{"compound": "amorphous form of AlF3", "system": "reaction Al* + 3 F* + 2 Sn(acac)2(g) → Al vacancy + AlF(acac)2(g) + 2 SnF(acac)(g) at a top Al atom (originally bonded to 5 F), periodic surface cell, 1.39 nm² in area", "method": "r²SCAN+rVV10", "remark": "this method missed its lab check on which materials etch; one site of one small amorphous model", "overall ΔE per removed atom [eV]": 2.82}
{"compound": "SrF2 (111)", "system": "reaction Sr* + 2 F* + SiH4(g) → Sr vacancy + SrHF(g) + SiH3F(g) at a top Sr atom (originally bonded to 7 F), periodic surface cell, 1.29 nm² in area", "method": "RPBE//r²SCAN+rVV10", "remark": "r2SCAN+rVV10 missed its lab check on which materials etch", "overall ΔE per removed atom [eV]": 6.22}
{"compound": "fluorinated β-Ga2O3 (010) surface with an F coverage of 11.6 nm⁻²", "system": "reaction Ga* + 3 F* + 2 PEt3(g) → Ga vacancy + GaF3(PEt3)2(g) at a top Ga atom (originally bonded to 3 F and 2 O), periodic surface cell, 1.37 nm² in area", "method": "ωB97M-V//r²SCAN+rVV10", "remark": "not checked against measurements; the surface is metastable, as it has a lower form", "overall ΔE per removed atom [eV]": 2.33}
{"compound": "fluorinated hexagonal wurtzite (P6_3mc) ZnO(10-10) with 11.9 F/nm²", "system": "reaction Zn* + 2 F* + 2 Hhfac(g) → Zn vacancy + Zn(hfac)2(g) + 2 HF(g) at a top Zn atom (originally bonded to 4 F and 1 O), periodic surface cell, 1.34 nm² in area", "method": "rev-vdW-DF2//r²SCAN+rVV10", "remark": "r2SCAN+rVV10 missed its lab check on which materials etch; a structure isn't fully relaxed; the surface is metastable, as it has a lower form", "overall ΔE per removed atom [eV]": 1.21}
{"compound": "(-111) surface of β-ZrF4", "system": "reaction Zr* + 4 F* + 2 PMe3(g) → Zr vacancy + ZrF4(PMe3)2(g) at a top Zr atom (originally bonded to 6 F), periodic surface cell, 1.80 nm² in area", "method": "HSE06-D3(BJ)//r²SCAN+rVV10", "remark": "not checked against measurements", "overall ΔE per removed atom [eV]": 0.79}
{"compound": "HfF4(100) with one added HfF4 unit", "system": "reaction Hf* + 4 F* + H(Me2amd)(g) → HfF3(Me2amd)(g) + HF(g) (Me2amd = N,N'-dimethylacetamidinate) at the added Hf atom (originally bonded to 6 F), 1.52 nm² cell", "method": "RPBE//r²SCAN+rVV10", "remark": "r2SCAN+rVV10 missed its lab check on which materials etch", "overall ΔE per removed atom [eV]": 0.33}
{"compound": "fluorine-passivated α-Al2O3(0001) with 15.3 fluorine atoms per nm²", "system": "reaction Al* + 3 F* + 3 CH3OH(g) → Al vacancy + Al(OCH3)3(g) + 3 HF(g) at a top Al atom (originally bonded to 3 O and 3 F), periodic surface cell, 1.37 nm² in area", "method": "rev-vdW-DF2//r²SCAN+rVV10", "remark": "r2SCAN+rVV10 missed its lab check on which materials etch", "overall ΔE per removed atom [eV]": 5.49}
{"compound": "CoCl2(10-14)", "system": "reaction Co* + 2 Cl* + 2 C2H6(g) → Co vacancy + Co(C2H5)2(g) + 2 HCl(g) at a top Co atom (originally bonded to 5 Cl), 1.49 nm² cell", "method": "RPBE//r²SCAN+rVV10", "remark": "r2SCAN+rVV10 missed its lab check on which materials etch; another spin state is close in energy", "overall ΔE per removed atom [eV]": 4.46}
{"compound": "fluorinated (111) surface of cubic bixbyite Y2O3, 3.1 F atoms/nm²", "system": "reaction Y* + 3 F* + HCl(g) → Y vacancy + YF2Cl(g) + HF(g) at a top Y atom (originally bonded to 3 O and 3 F), periodic surface cell, 1.94 nm² in area", "method": "r²SCAN+rVV10", "remark": "this method missed its lab check on which materials etch", "overall ΔE per removed atom [eV]": 8.74}
{"compound": "bulk solid MgCl2", "space_group": "R-3m", "system": "etch reaction MgCl2(s) + 2 HI(g) → MgI2(g) + 2 HCl(g)", "method": "HSE06-D3(BJ)//r²SCAN+rVV10", "remark": "only r2SCAN+rVV10 has a lab check's verdict", "overall ΔE per removed atom [eV]": 2.55}
{"compound": "LaF3 (0001)", "system": "reaction La* + 3 F* + 2 SiI4(g) → La vacancy + LaFI2(g) + 2 SiFI3(g) at a top La atom (originally bonded to 9 F), periodic surface cell, 1.33 nm² in area", "method": "HSE06-D3(BJ)//r²SCAN+rVV10", "remark": "r2SCAN+rVV10 missed its lab check on which materials etch", "overall ΔE per removed atom [eV]": 4.99}
{"compound": "HfF4 (100)", "system": "reaction Hf* + 4 F* + 3 CF3COOH(g) → Hf vacancy + HfF(CF3COO)3(g) + 3 HF(g) at a top Hf atom (originally bonded to 6 F), periodic surface cell, 1.52 nm² in area", "method": "rev-vdW-DF2//r²SCAN+rVV10", "remark": "r2SCAN+rVV10 missed its lab check on which materials etch", "overall ΔE per removed atom [eV]": 3.36}
{"compound": "five-coordinate site of ScF3(100)", "system": "reaction Sc* + 3 F* + 2 Si(CH3)3(OCH3)(g) → Sc vacancy + ScF(OCH3)2(g) + 2 SiF(CH3)3(g) at a top Sc atom (originally bonded to 5 F), periodic surface cell, 1.62 nm² in area", "method": "HSE06-D3(BJ)//r²SCAN+rVV10", "remark": "r2SCAN+rVV10 missed its lab check on which materials etch; the vacancy's form may be peculiar to r2SCAN+rVV10", "overall ΔE per removed atom [eV]": 5.78}
{"compound": "bulk solid CuI", "space_group": "F-43m", "system": "etch reaction CuI(s) + CO(g) → CuI(CO)(g)", "method": "r²SCAN+rVV10", "overall ΔE per removed atom [eV]": 0.58}
{"compound": "GaF3(01-12) at its fivefold site", "system": "reaction Ga* + 3 F* + Zn(C2H5)2(g) → Ga vacancy + GaF2(C2H5)(g) + ZnF(C2H5)(g) at a top Ga atom (originally bonded to 5 F), 2.01 nm² cell", "method": "RPBE//r²SCAN+rVV10", "remark": "r2SCAN+rVV10 missed its lab check on which materials etch", "overall ΔE per removed atom [eV]": 1.55}
{"compound": "ZnF2(110) with one added ZnF2 unit", "system": "reaction Zn* + 2 F* + HCl(g) → ZnFCl(g) + HF(g) at the added Zn atom (originally bonded to 5 F), 1.65 nm² cell", "method": "r²SCAN+rVV10", "remark": "this method missed its lab check on which materials etch", "overall ΔE per removed atom [eV]": 1.89}
{"compound": "NiCl2 (10-14)", "system": "reaction Ni* + 2 Cl* + 2 PMe3(g) → Ni vacancy + NiCl2(PMe3)2(g) at a top Ni atom (originally bonded to 5 Cl), periodic surface cell, 1.44 nm² in area", "method": "ωB97M-V//r²SCAN+rVV10", "remark": "not checked against measurements; another spin state is close in energy", "overall ΔE per removed atom [eV]": 0.56}
{"compound": "fluorine-terminated m-ZrO2(-111) with a F surface density of 18.0 nm⁻²", "system": "reaction Zr* + 4 F* + 3 Sn(acac)2(g) → Zr vacancy + ZrF(acac)3(g) + 3 SnF(acac)(g) at a top Zr atom (originally bonded to already come out onto the surface, 6.4 Å from its site, and has 6 F), with surface reconstruction, 1.33 nm² surface cell", "method": "rev-vdW-DF2//r²SCAN+rVV10", "remark": "r2SCAN+rVV10 missed its lab check on which materials etch; the surface has many rebuilt forms, and lower ones may exist; the surface is metastable, as it has a lower form", "overall ΔE per removed atom [eV]": 1.32}
{"compound": "amorphous HfO2 (6.7 F nm⁻²)", "system": "reaction Hf* + 4 F* + 2 HNMe2(g) → Hf vacancy + HfF2(NMe2)2(g) + 2 HF(g) at a top Hf atom (originally bonded to 5 F and 1 O), periodic surface cell, 1.19 nm² in area", "method": "RPBE//r²SCAN+rVV10", "remark": "r2SCAN+rVV10 missed its lab check on which materials etch; one patch of a glass that a learned potential made; the surface is metastable, as it has a lower form", "overall ΔE per removed atom [eV]": 3.95}
{"compound": "fluorinated bixbyite In2O3(111), with 3.4 F per nm²", "system": "reaction In* + 3 F* + SiCl4(g) → In vacancy + InF2Cl(g) + SiFCl3(g) at a top In atom (originally bonded to 3 O and 3 F), 1.78 nm² cell", "method": "ωB97M-V//r²SCAN+rVV10", "remark": "r2SCAN+rVV10 missed its lab check on which materials etch", "overall ΔE per removed atom [eV]": 5.48}
{"compound": "amorphous form of AlOF", "system": "reaction Al* + 3 F* + 2 HNMe2(g) → Al vacancy + AlF(NMe2)2(g) + 2 HF(g) at a top Al atom (originally bonded to 4 F and 2 O), with surface reconstruction, 1.39 nm² surface cell", "method": "rev-vdW-DF2//r²SCAN+rVV10", "remark": "r2SCAN+rVV10 missed its lab check on which materials etch; one site of one small amorphous model", "overall ΔE per removed atom [eV]": 6.58}
{"compound": "δ-ZnCl2(100) surface", "system": "reaction Zn* + 2 Cl* + 2 CO(g) → Zn vacancy + ZnCl2(CO)2(g) at a top Zn atom (originally bonded to 4 Cl), periodic surface cell, 1.82 nm² in area", "method": "rev-vdW-DF2//r²SCAN+rVV10", "remark": "not checked against measurements", "overall ΔE per removed atom [eV]": 1.90}
{"compound": "fluorine-terminated m-ZrO2(-111) with a F surface density of 18.0 nm⁻²", "system": "reaction Zr* + 4 F* + Sn(acac)2(g) → Zr vacancy + ZrF3(acac)(g) + SnF(acac)(g) at a top Zr atom (originally bonded to already come out onto the surface, 6.4 Å from its site, and has 6 F), with surface reconstruction, 1.33 nm² surface cell", "method": "rev-vdW-DF2//r²SCAN+rVV10", "remark": "r2SCAN+rVV10 missed its lab check on which materials etch; the surface has many rebuilt forms, and lower ones may exist; the surface is metastable, as it has a lower form", "overall ΔE per removed atom [eV]": 1.63}
{"compound": "YF3(010)", "system": "reaction Y* + 3 F* + 3 SiH4(g) → Y vacancy + YH3(g) + 3 SiH3F(g) at a top Y atom (originally bonded to 8 F), 1.66 nm² cell", "method": "HSE06-D3(BJ)//r²SCAN+rVV10", "remark": "r2SCAN+rVV10 missed its lab check on which materials etch", "overall ΔE per removed atom [eV]": 9.93}
{"compound": "bulk solid AgCl", "space_group": "Fm-3m", "system": "etch reaction AgCl(s) + CH4(g) → Ag(CH3)(g) + HCl(g)", "method": "RPBE//r²SCAN+rVV10", "remark": "only r2SCAN+rVV10 has a lab check's verdict", "overall ΔE per removed atom [eV]": 2.39}
{"compound": "bulk solid PdCl2", "space_group": "Pnnm", "system": "etch reaction PdCl2(s) + CO(g) → PdCl2(CO)(g)", "method": "HSE06-D3(BJ)//r²SCAN+rVV10", "remark": "only r2SCAN+rVV10 has a lab check's verdict", "overall ΔE per removed atom [eV]": 1.35}
{"compound": "LaCl3(10-10)", "system": "reaction La* + 3 Cl* + 2 pyridine(g) → La vacancy + LaCl3(py)2(g) (py = pyridine) at a top La atom (originally bonded to 8 Cl), 1.96 nm² cell", "method": "ωB97M-V//r²SCAN+rVV10", "remark": "not checked against measurements", "overall ΔE per removed atom [eV]": 2.87}
{"compound": "Cu(111) with an adatom", "system": "reaction Cu* + Htfac(g) → Cu(tfac)(g) + 0.5 H2(g) (tfac = trifluoroacetylacetonate) at the added Cu atom (originally bonded to 3 Cu), 1.37 nm² cell", "method": "r²SCAN+rVV10", "remark": "not checked against measurements", "overall ΔE per removed atom [eV]": 1.50}
{"compound": "SnF4 (001)", "system": "reaction Sn* + 4 F* + pyridine(g) → Sn vacancy + SnF4(py)(g) (py = pyridine) at a top Sn atom (originally bonded to 6 F), periodic surface cell, 1.65 nm² in area", "method": "r²SCAN+rVV10", "remark": "not checked against measurements", "overall ΔE per removed atom [eV]": 3.11}
{"compound": "bulk solid MgF2", "space_group": "P42/mnm", "system": "etch reaction MgF2(s) + HI(g) → MgFI(g) + HF(g)", "method": "ωB97M-V//r²SCAN+rVV10", "remark": "only r2SCAN+rVV10 has a lab check's verdict", "overall ΔE per removed atom [eV]": 3.89}
{"compound": "bulk solid InF3", "space_group": "R-3c", "system": "etch reaction InF3(s) + HCOOH(g) → InF2(HCOO)(g) + HF(g)", "method": "HSE06-D3(BJ)//r²SCAN+rVV10", "remark": "only r2SCAN+rVV10 has a lab check's verdict", "overall ΔE per removed atom [eV]": 2.73}